First-principles data

At the PBE0-D3(BJ) level, the gas-phase reaction BiH2(NHtBu) → BiH2 + NHtBu shows a d(Bi-N) to the leaving ligand in the reactant of 2.140 angstrom, a total Mayer-Wiberg bond order to the leaving ligand of 0.89, a relaxed force constant (1/compliance constant) of the scissile bond of 207 N/m, a Bader charge of the leaving ligand in the reactant of -0.45 e and an electronic dissociation energy to frozen fragments of 209 kJ/mol.